trigonal CaRh2O6 (P-31m) by SevenNet-0 (machine-learned potential) -> atomic volume 13 Å^3/atom